an O vacancy near the interface of amorphous Y2O3 on amorphous SiO2, 1.3 Å into the amorphous Y2O3 from interface 1, at a site bonded to 4 Y; DFT (r2SCAN) (remark: one site in one model; shallow levels aren't counted; a lower structure may be missing); stable charge with the Fermi level at the VBM of amorphous Y2O3 2 e; stable charge with the Fermi level at the CBM of amorphous Y2O3 0.00 e